First-principles data

Crystal	Space group	System	Functional	Result	experiment
claudetite II (As₂O₃)	-	-	r2SCAN+rVV10	density 4.11 g/cm³; energy above competing phases 7 meV/atom; cohesive energy 4.23 eV/atom	density 4020 kg/m³, or 4.02 g/cm³ (monoclinic (claudetite II)), cohesive energy 4.1007 eV per atom (claudetite, 0 K)
(110) Sr₂La₂O₅ surface	Cmce	-	DFT (r2SCAN)	surface energy 0.9 J/m²	-
Na2AgP	Cmcm	-	DFT (r2SCAN)	lattice thermal conductivity in its best direction at 300 K by the Boltzmann equation in r2SCAN 1.94 W/(m K)	-
La₄AgTe₃	Pm3̄m	-	DFT (r2SCAN)	largest atomic moment 0.15 μB; magnetisation 0.06 T; size of the spin polarisation at Fermi level 43 %; lead of parallel spins over the best other order 6 meV per magnetic atom	-
monoclinic AlNbO₄	-	pair: Al Nb	a learned potential	cost of the cheapest exchange of two atoms by a learned potential, in cells that it relaxed and DFT didn't 1.11 eV; height of the lowest other order in the smallest cells, or in any if it lies clearly below the crystal, by a learned potential, in cells that it relaxed and DFT didn't 56 meV per atom	-
La2UTc2	C2/c	(110) surface	r2SCAN+rVV10	surface energy 1.2 J/m²	-
Cu₂MgSiSeS₃	Pmn2₁	-	an independent-particle absorption spectrum (r2SCAN+rVV10, shifted to HSE06's gap)	computed height of the onset of absorption above the band gap 0.27 eV; birefringence at 589 nm 0.111; refractive index at 589 nm 2.58	-
MnZrO₃	R3c	-	derived from displacements and Berry phases for the dielectric response (r2SCAN)	mean frequency of the polar vibrations 236 cm⁻¹	-